First-principles data

PBEsol run on CaGaN (space group P4/nmm, No. 129) finished: resistivity of a square wire of width 8 nm at 300 K = 21.7 uOhm cm
r2SCAN+rVV10 run on ZrTi3C2F4 (space group Pm) finished: net magnetic moment μ = 0.0 μ_B/atom
HSE06 run on K2Li2SiSe4 (space group Ibam, No. 72) finished: calculated energy gap = 3.3 eV
r2SCAN+rVV10 run on Zn3InGaS5 (space group R3m, No. 160) finished: net magnetic moment μ = 0.0 μ_B/atom